1. NiHfSe4 (space group P2/m): r2SCAN+rVV10 (remark: the magnetic order is undecided) net magnetic moment μ 0.03 μB/atom
2. AgZn2InSe4 (space group P-3m1): r2SCAN+rVV10 E$_{f}$ -0.63 eV/atom